[PBEsol] Fe-In compound FeIn2 (space group Fmmm) (remark: not the ground state): volume = 18.6 A^3/atom
[HSE06] Sc-Pt-Ni-Cu compound ScPtNiCu (space group Pmmm): electronic density of states near the Fermi level (within about 0.2 eV) = 0.196 states/eV per atom, average Fermi velocity = 5.018 10⁵ m/s